DFT results

Task: estimate the optB88-vdW result for CaCsP [P4/nmm] (under biaxial strain of -1% in the (001) plane).
Answer: E<sub>strained</sub> − E<sub>unstrained</sub> 1.014 meV/atom and average in-plane stress (σ<sub>xx</sub> + σ<sub>yy</sub>)/2 (tensile > 0) -0.486 GPa

Q: What does PBEsol give for SrAlGaB2O7 [R3] (+3% biaxial strain in the (0001) plane)?
A: The E<sub>strained</sub> − E<sub>unstrained</sub> is 14.03 meV/atom and the average in-plane stress (σ<sub>xx</sub> + σ<sub>yy</sub>)/2 (tensile > 0) is 5.258 GPa.

Q: What does PET-OMAD-S+D3(BJ) (machine-learned potential) give for 3R-WSe<sub>2</sub> [R3m] (under biaxial strain of -0.5% in the (0001) plane)?
A: The E<sub>strained</sub> − E<sub>unstrained</sub> is 0.844 meV/atom and the average in-plane stress (σ<sub>xx</sub> + σ<sub>yy</sub>)/2 (tensile > 0) is -1.390 GPa.

Q: What does r2SCAN give for PdYP [P6<sub>3</sub>/mmc] (under biaxial strain of +3% in the (0001) plane)?
A: The E<sub>strained</sub> − E<sub>unstrained</sub> is 25.25 meV/atom and the average in-plane stress (σ<sub>xx</sub> + σ<sub>yy</sub>)/2 (tensile > 0) is 7.192 GPa.